Simulation summary

According to GGA-PBEsol, Mn-for-Ti substitutional defect at the coincidence heterointerface between C54 TiSi2(001) and Si-terminated 3C-SiC(111) (one solute atom per 0.59 nm², matched at 3:7 surface cells, rotated by 10.7°, SiC strained by 1.6% and 1%, with a the shortest axis and c the longest) (remark: the same calculation in r2SCAN missed its lab check; an idealized interface, with no sites tried inside the SiC; includes a transfer of charge that parted faces wouldn't have) has a change in ideal work of separation per segregant atom, Rice-Wang thermodynamic model, segregant on the SiC fracture surface (negative if embrittling) of 1.98 eV.
According to r²SCAN, Mn occupying a Si site at the coincidence-site-lattice Σ5 (310)[001] symmetric tilt boundary in fluorite CoSi2 (one solute atom per 0.89 nm²) (remark: not checked against measurements; the fracture surfaces are metastable; the host has moments that may be an artifact) has a ΔW_sep per solute atom (Rice-Wang), solute at the most stable site of either fracture surface, negative for embrittlement of -0.67 eV, a work of separation with solute minus that without, per area (solute at the most stable site of either fracture surface) of -0.12 J/m² and a FS segregation energy of the solute from a substitutional site in bulk CoSi2, minimum-energy site on either fracture surface (negative = bound) of -1.66 eV.
According to GGA-PBEsol, Si at the coincidence interface of Cu(111) with Al-terminated wurtzite AlN(0001) (one solute atom per 0.72 nm², matched at 13:9 surface cells, rotated by 13.9°, AlN strained by -2.2% and -2.2%) (remark: the same calculation in r2SCAN missed its lab check; an idealized interface, with no sites tried inside the AlN; the conductor would break within itself first) has an effect of solute on work of separation, per solute atom, Rice-Wang (positive = cohesion-enhancing, negative = embrittling), Cu-side fracture surface carrying the solute of -0.18 eV.
According to rev-vdW-DF2, C substituting for Si at the coincidence interface of Si-terminated CoSi2(111) with two sheets of graphene (one solute atom per 1.10 nm², matched at 3:7 surface cells, rotated by 10.9°, graphene strained by 0.1% and 0.1%) (remark: the same calculation in r2SCAN missed its lab check; an idealized interface, with no sites tried inside the graphene) has a change in ideal work of separation per segregant atom, Rice-Wang thermodynamic model, segregant on the CoSi2 fracture surface (negative if embrittling) of 0.03 eV.